Calculated properties

1. surface reaction SiH2OCH3(a) → CH3O(a) + SiH2(a) on ZrSi2(021) terminated by Si (cell with c < a < b): optB88-vdW//rev-vdW-DF2 (remark: the same calculation in rev-vdW-DF2 missed its lab check) energy barrier for the surface reaction from the adsorbed initial state 0.81 eV
2. surface reaction cyclo[CCH(O)CH2CH2CCHCH2CH](a) → CCHCH2CHCCH2CH2CHO(a) on the Ir(111) facet: rev-vdW-DF2 (remark: this method missed its lab check) energy barrier for the surface reaction from the adsorbed initial state 0.90 eV